{"compound": "rubidium scandium silver fluoride (Rb₂ScAgF₆)", "space_group": "I4/mmm, No. 139", "system": "O_F, substituted fraction x = 1/18", "method": "DFT-PBEsol", "remark": "doubtful: the moment doesn't fit the electron count, so bands are partly filled on this k-mesh", "total magnetic moment per cell [μB]": 0.845, "maximum site-projected spin moment [μB]": 0.372}
{"compound": "BaCuO₆I", "space_group": "P312, No. 149", "system": "S_O, 4.17% S-doped", "method": "DFT-r2SCAN", "total magnetic moment per cell [μB]": 8, "maximum site-projected spin moment [μB]": 1.009}
{"compound": "PbCd₅S₃Se₃", "space_group": "Cm, No. 8", "system": "V_Cd⁰ (site 3 of 5), calculated in a cell of 36 atoms", "method": "DFT-PBEsol", "remark": "doubtful: the moment doesn't fit the electron count, so bands are partly filled on this k-mesh", "total magnetic moment per cell [μB]": 1.454, "maximum site-projected spin moment [μB]": 0.166}
{"compound": "cobalt osmium fluoride (CoOsF₆)", "space_group": "R3̄, No. 148", "system": "Au_Co, substituted fraction x = 1/4", "method": "DFT-r2SCAN", "remark": "doubtful: two programs disagree under PBEsol", "total magnetic moment per cell [μB]": 18}
{"compound": "Sr₂H₂BrI", "space_group": "P4mm, No. 99", "system": "Brᵢ⁰, calculated in a cell of 24 atoms", "method": "DFT (LDA)", "total magnetic moment per cell [μB]": 1, "maximum site-projected spin moment [μB]": 0.041}
{"compound": "cotunnite HfO2", "space_group": "Pnma", "system": "Ag substituting for Hf, 1 in 8", "method": "rev-vdW-DF2", "total magnetic moment per cell [μB]": 0.995, "maximum site-projected spin moment [μB]": 0.245}
{"compound": "ReO3-type tungsten trioxide", "system": "Pt_W, 11.1% Pt-doped", "method": "revTPSS", "total magnetic moment per cell [μB]": 2, "maximum site-projected spin moment [μB]": 0.119}
{"compound": "magnesium zinc gallium oxide (MgZnGa₄O₈)", "space_group": "R3m, No. 160", "system": "Cd_Ga (4-fold site), substituted fraction x = 1/16", "method": "DFT-r2SCAN", "total magnetic moment per cell [μB]": 1, "maximum site-projected spin moment [μB]": 0.060}